Within r2SCAN+U, Ag24F48Ni7Sr in P-1 is found to have a formation energy of -1.62 eV per atom. Within r2SCAN, BiAuO2 in P-1 is found to have a formation energy of -0.77 eV per atom. CHP in R3m was studied in r2SCAN+rVV10, where its formation energy equals 0.09 eV per atom. Within r2SCAN+rVV10, F18HgLi4Sn3 in R-3 is found to have a formation energy of -2.82 eV per atom. Within r2SCAN, Al23B8GeN32 in P1 is found to have a formation energy of -1.28 eV per atom. Ba5F12K2 in P1 was studied in r2SCAN+rVV10, where its formation energy equals -3.88 eV per atom. Within r2SCAN+rVV10, As6Li2Si7 in C2/m is found to have a formation energy of -0.22 eV per atom. La2PbSb2Te3 in P4/nmm was studied in r2SCAN+rVV10, where its formation energy equals -1.22 eV per atom. Within r2SCAN+rVV10, Cu4Sc3Te6 in C2/m is found to have a formation energy of -0.73 eV per atom. Within HSE06, KO2Ta in P63/mmc is found to have a formation energy of -2.12 eV per atom. Within r2SCAN, C3CuTi4 in P63/mmc is found to have a formation energy of -0.75 eV per atom. Within r2SCAN, ScCoSi in P4/nmm is found to have a formation energy of -0.74 eV per atom.